1. amorphous InGaZnO4, O atom (bonded to 3 In and 1 Zn; 3.55 Å from the defect) at interstitial H (charge -1; as H on metal; nearest metals In at 1.8 Å, In at 1.9 Å, Ga at 3.1 Å, Ga at 3.2 Å and Zn at 3.4 Å): r²SCAN (remark: such values missed their lab check; a learned potential made the glass; usually not the lowest form at this charge; includes a lasting rearrangement of the glass) ¹⁷O quadrupole coupling constant (C_Q) -2.11 MHz, EFG asymmetry parameter η 0.05
2. amorphous oxide with a metal composition of In:Ga:Zn = 1:1:4, O atom (bonded to 4 Zn; 2.73 Å from the defect) at an O vacancy holding one H (charge +1; as H on metal; the missing O was bonded to 4 Zn; nearest metals Zn at 1.9 Å, Zn at 2.1 Å, Zn at 2.4 Å, Zn at 2.8 Å and Zn at 2.9 Å): r²SCAN (remark: such values missed their lab check; a learned potential made the glass) ¹⁷O quadrupole coupling constant (C_Q) -3.36 MHz, EFG asymmetry parameter η 0.89
3. a-In-Ga-O (cation ratio In:Ga = 1:5), O atom (bonded to 1 In and 2 Ga at 1.84 to 2.09 Å), defect-free, melt-quenched sample 1: LAK on r2SCAN geometries (remark: such values missed their lab check; a learned potential made the glass) ¹⁷O quadrupole coupling constant (C_Q) 4.82 MHz
4. amorphous In-Ga oxide (In:Ga = 1:1), O atom (bonded to 3 In and 1 Ga at 1.91 to 2.25 Å), defect-free, quenched sample 1: r²SCAN (remark: such values missed their lab check; a learned potential made the glass) ¹⁷O quadrupole coupling constant (C_Q) 3.02 MHz, EFG asymmetry parameter η 0.42